First-principles data

* orthorhombic Al4P2AsSb (space group Pmm2), at 2 GPa: CHGNet 0.3.0+D3(BJ) (machine-learned potential) (remark: without LO-TO splitting) highest Γ-point phonon frequency 369 cm⁻¹
* tetragonal Ga4P3As (space group P-4m2), ε_biax = -0.8% in the (001) plane: DFT (LDA) (remark: without LO-TO splitting) highest Γ-point phonon frequency 384 cm⁻¹